Within HSE06, Ti₄InGa (C2/m) is found to have a density of states N(E) averaged over approximately E_F ± 0.2 eV of 0.447 states/eV per atom.